Ca5Rh3 (P63/mcm); r²SCAN; C_abs/V of a small sphere in water (400–700 nm): 22 μm²/μm³; C_abs/V of a small sphere in water (700–1350 nm): 6.6 μm²/μm³
La6Ag5Al (Cmmm); r²SCAN; C_abs/V of a small sphere in water (400–700 nm): 25 μm²/μm³; C_abs/V of a small sphere in water (700–1350 nm): 6.3 μm²/μm³
Sc2MnCo2 (Immm); r²SCAN; C_abs/V of a small sphere in water (400–700 nm): 13 μm²/μm³; C_abs/V of a small sphere in water (700–1350 nm): 4.9 μm²/μm³
Y4RuAl (C2/c); r²SCAN; C_abs/V of a small sphere in water (400–700 nm): 18 μm²/μm³; C_abs/V of a small sphere in water (700–1350 nm): 6.6 μm²/μm³
ScTe2 (Cmcm); r2SCAN+rVV10; C_abs/V of a small sphere in water (400–700 nm): 12 μm²/μm³; C_abs/V of a small sphere in water (700–1350 nm): 4.1 μm²/μm³
Sc6SbP2Se3 (C2/m); r²SCAN; C_abs/V of a small sphere in water (400–700 nm): 14 μm²/μm³; C_abs/V of a small sphere in water (700–1350 nm): 13 μm²/μm³
Ni8B2As (C2/m); r²SCAN; C_abs/V of a small sphere in water (400–700 nm): 17 μm²/μm³; C_abs/V of a small sphere in water (700–1350 nm): 4.4 μm²/μm³
Hf2Pt3Cu (P4mm); r²SCAN; C_abs/V of a small sphere in water (400–700 nm): 9.2 μm²/μm³; C_abs/V of a small sphere in water (700–1350 nm): 8.9 μm²/μm³
ZrPdIn (P-62m); r²SCAN; C_abs/V of a small sphere in water (400–700 nm): 13 μm²/μm³; C_abs/V of a small sphere in water (700–1350 nm): 3.5 μm²/μm³
V4MnFe3 (P4/mmm); r²SCAN; C_abs/V of a small sphere in water (400–700 nm): 10 μm²/μm³; C_abs/V of a small sphere in water (700–1350 nm): 6.4 μm²/μm³
NbCo4Ga (F-43m); r²SCAN; C_abs/V of a small sphere in water (400–700 nm): 11 μm²/μm³; C_abs/V of a small sphere in water (700–1350 nm): 3.5 μm²/μm³
Zr5O2N5 (C2/m); r²SCAN; C_abs/V of a small sphere in water (400–700 nm): 5.8 μm²/μm³; C_abs/V of a small sphere in water (700–1350 nm): 9.4 μm²/μm³